Simulation summary

When the N(O)-Y(Zr) associate in Hf1 O4 Zr1 in Pc (polar orthorhombic phase, Hf and Zr in alternate (001) planes, charge +3, spin 1/2, on the O site with 1 Hf and 2 Zr at a mean 2.11 Å, about C1 symmetry, nucleus: O with 1 N at 1.35 Å, 1 Zr at 2.24 Å, 1 Hf at 2.30 Å and 1 Y at 2.45 Å, 1.35 Å from the atom with the most spin) is calculated with PBEsol on HSE06 geometries, the ¹⁷O hyperfine coupling (Axx + Ayy + Azz)/3 is -9.46 MHz, the uniaxial hyperfine constant b of the oxygen-17 nucleus (A∥ = a + 2b) is -23.8 MHz, the quadrupolar coupling constant χ of oxygen-17 is -11.2 MHz and the integrated spin magnetization in the atom's Voronoi volume is 0.138 electrons.

We ran PBEsol on HSE06 geometries on the C(O)-Y(Zr) associate in monoclinic ZrO2 (charge 0, spin 1/2, on the O site with 3 Zr at a mean 2.09 Å, about C1 symmetry, nucleus: O with 3 Zr at 2.04 to 2.15 Å, 2.74 Å from the atom with the most spin) and found that its ¹⁷O hyperfine coupling (Axx + Ayy + Azz)/3 is -6.14 MHz, its uniaxial hyperfine constant b of the oxygen-17 nucleus (A∥ = a + 2b) is -4.15 MHz and its integrated spin magnetization in the atom's Voronoi volume is 0.035 electrons.